Simulation summary

DLPNO-CCSD(T)/CBS//B3LYP-D4 plus ωB97M-V/SMD solvation gives the aqueous Si-Si cleavage reaction between HF and the Si(SiH$_{3}$)F$_{2}$-SiH$_{3}$ cluster model of silicon (no further explicit waters, etchant at 1 mol/L, direct path with no adduct) (remark: this method missed its lab check) a Gibbs free energy of activation ΔG‡ at 25 °C for the greatest climb from the reactants or any previously reached minimum of 180.0 kJ/mol and a per-bond log10 TST rate (rate in s⁻¹) for 1 M etchant at T = 25 °C of -18.7.

scalar-relativistic ωB97M-V predicts that an isolated pair of neutral Mn and Cd atoms (lowest electronic state found, classical scattering by the repulsive part of the potential, by centre-of-mass energy) (remark: not checked against measurements) has a momentum-transport cross section for collisions at 100 eV of 4.37 Å², a momentum-transport cross section for collisions at 300 eV of 2.61 Å², a momentum-transport cross section for collisions at 1000 eV of 1.41 Å² and a momentum-transport cross section for collisions at 3000 eV of 0.753 Å².

rev-vdW-DF2//r2SCAN+rVV10 predicts that Si3H8 adsorbed on a-Al$_{2}$O$_{3}$ slab with 7.2 surface OH per nm² (1.11 nm² cell) (remark: not checked against measurements; includes a surface proton's move; one patch of a glass that a learned potential made; the slab has a lower form) has an energy of molecular adsorption, with negative values meaning bound of -0.73 eV.

LAK ΔSCF on r2SCAN geometries gives an O atom (of a hydroxyl; neighbours In at 2.19 Å (which has 6 O), In at 2.20 Å (6 O); H at 0.965 Å; 0.97 Å from the defect) at interstitial H (charge +1; as a hydroxyl; nearest metals In at 2.7 Å, In at 2.7 Å, Ga at 2.9 Å, In at 3.6 Å and Ga at 4.0 Å) in reduced-density amorphous InGaZnO$_{4}$ (ρ = 5.53 g cm⁻³) (remark: a learned potential made the glass; without the cell's charged background, about 0.2 eV higher per unit of positive charge) an O 1s XPS binding energy shift vs. the mean over O atoms in the defect-free film of 1.20 eV.

HSE06 on r2SCAN+rVV10 geometries gives a free-standing (10-10) film of 3 cation layers cut from hexagonal (P-3m1) La2O3 (indexed on a 3.9 × 3.9 × 6.1 Å cell, bare) (remark: this method missed its lab check; the k-mesh can miss a band edge) an ionization energy from the bulk VBM averaged over both surfaces of 6.13 eV.

transition-state theory on r2SCAN+rVV10 gives the reaction butanal → C4H8O* (in which its C bonds to the surface's N) on clean TiN (100) facet (1.16 nm² cell, gas at 10 Pa) (remark: this method missed its lab check on sticking probabilities; the path was followed in a higher electronic state; with estimated vibrations) a log10(A / s⁻¹) for the reaction from the adsorbed state at 250 °C of 13.5 and a log10[k(250 °C)/s⁻¹] for the adsorbed precursor state reacting of 6.5.

HSE06 predicts that Sb on Zn's site in wurtzite ZnO (space group P63mc) (charge +2, spin 1/2, about C3v symmetry, nucleus: Zn with 4 O at 1.93 to 2.08 Å, 3.35 Å from the atom with the most spin, mean of 6 alike) (remark: this charge is never the stable one; the isotropic part lacks core polarization) has an isotropic hyperfine coupling constant of ⁶⁷Zn of 2.20 MHz and an axial hyperfine parameter b(⁶⁷Zn) (where A∥ = a + 2b) of 0.38 MHz.

harmonic transition-state theory on RPBE//rev-vdW-DF2 predicts that Mo(C$_{2}$H$_{5}$)Cl$_{4}$* + H* → MoCl$_{4}$* + C$_{2}$H$_{6}$* on Mo(110) (remark: only an estimate, as no saddle converged; a reactant or product has no intact minimum; further bonds break past the saddle) has a log10 of the backward rate constant in site⁻¹ s⁻¹ at 300 °C and unit coverages of -7.8.

rev-vdW-DF2//r2SCAN+rVV10 gives MeNH2 adsorbed on bare anatase TiO2(101) (coverage 0.86 per nm², intact) an energy of adsorption, negative when adsorption is favorable of -1.32 eV.

PBEsol on HSE06 geometries predicts that the indium–vacancy pair (In$_{\mathrm{Si}}$–V$_{\mathrm{Si}}$) in Si (charge -2, spin 1/2, about C2h symmetry, nucleus: Si with 4 Si at 2.35 to 2.37 Å, 2.35 Å from the atom with the most spin, mean of 4 alike) has a spin density integrated over the atom's Voronoi cell of 0.017 electrons.

HSE06 + Boltzmann transport with a constant mean free path predicts that tetragonal BaMg$_{4}$Si$_{3}$ (space group P4/mmm) (r2SCAN structure) (remark: the same calculation in r2SCAN missed its lab check; its Fermi surface is small, so slight doping could change this greatly) has a 1/(e·abs(mean R$_{H}$)) at 295 K of 0.0593 ×10²² cm⁻³ and a μ$_{H}$(295 K) per nm of mean free path of 6.70 cm² V⁻¹ s⁻¹.

rev-vdW-DF2 predicts that Al/Co-terminated CoAl(110) with adsorbed CoH(PF$_{2}$)(PF$_{3}$) has a shortest bond from adsorbate Co to surface Co of 2.32 Å, a closest Co(ads)–Al(surf) contact of 2.44 Å, a closest P(ads)–Co(surf) contact of 2.09 Å, a closest H(ads)–Co(surf) contact of 1.60 Å, a maximum Co–P bond distance in the adsorbate of 2.05 Å and a maximum F–P bond distance in the adsorbate of 1.61 Å.